Calculations on butyl(dimethylamino)dimethylsilane adsorbed on amorphous SiO2 with 4.1 OH per nm² (1.45 nm² cell, gas at 10 Pa) with transition-state theory on optB88-vdW//r²SCAN+rVV10 (remark: not checked against measurements; one patch of a glass that a learned potential made; the slab has a lower form) yield a log10(equilibrium coverage) of the molecularly adsorbed species at 250 °C, as a fraction of sites and with reactions neglected of -1.8.